1. monoclinic Ti4Nb2GaAlH2 in C2, No. 5, spin-orbit: if heavy: isotropic Eliashberg theory in r²SCAN superconducting transition temperature from isotropic Eliashberg theory 2.2 K
2. cubic V6CoAl in Pm-3, No. 200, spin-orbit: if heavy: isotropic Eliashberg theory in r²SCAN superconducting transition temperature from isotropic Eliashberg theory 14.2 K